DFT results

crystal  space group  system  method  remark  result
Ta  P42/mnm  interstitial C, under 1 bar each of CH4 and H2, if no compound forms  r2SCAN meta-GGA  this method missed its lab check on heats of solution; beyond the dilute limit, so only a formal value  log10 of the carbon solubility (atoms per host atom) at 100 °C 3.7; log10 of the carbon solubility (atoms per host atom) at 400 °C 4.2; log10 of the carbon solubility (atoms per host atom) at 800 °C 4.7
WN  Pm-3m, no. 221  carbon interstitial defect, p(CH4) = p(H2) = 1 bar, assuming no compound formation  r2SCAN meta-GGA  not checked against measurements; beyond the dilute limit, so only a formal value  log10 of the carbon solubility (atoms per host atom) at 800 °C -0.7
AlTiN2  I4_1/amd, no. 141  carbon interstitial defect, C kicks out one N and occupies its site, CH4 and H2 partial pressures of 1 bar each, neglecting compound formation  PBEsol on rescaled r2SCAN geometries  not checked against measurements  log10 of the carbon solubility (atoms per host atom) at 100 °C -73.5; log10 of the carbon solubility (atoms per host atom) at 400 °C -38.5; log10 of the carbon solubility (atoms per host atom) at 800 °C -22.0
ZrSi2  Cmcm, no. 63  carbon interstitial defect, p(CH4) = p(H2) = 1 bar, assuming no compound formation  PBEsol on rescaled r2SCAN geometries  not checked against measurements  log10 of the carbon solubility (atoms per host atom) at 100 °C -45.5; log10 of the carbon solubility (atoms per host atom) at 400 °C -23.1; log10 of the carbon solubility (atoms per host atom) at 800 °C -12.4